Simulation summary

When trigonal Mg4Nb2O9 (P-3c1, no. 165) is calculated with DD-r2SCANH with spin-orbit coupling, the difference between the lowest direct and fundamental band gaps (E_dir − E_g) in DD-r2SCANH is 0.00 eV.